DFT results

r2SCAN predicts that Pd14BiSb (P4/mmm) has a volume of 15.8 Å³/atom.

r2SCAN predicts that AuSc5Se4 (I4/m) (remark: metallic, and in good metals electrons carry most of the heat) has a bulk over shear modulus of 1.74, a longitudinal sound speed of 4.97 km/s, a transverse sound speed of 2.84 km/s, a mean sound speed of 3.15 km/s, a Debye temperature of 341 K and a minimum lattice thermal conductivity of 0.78 W/(m K).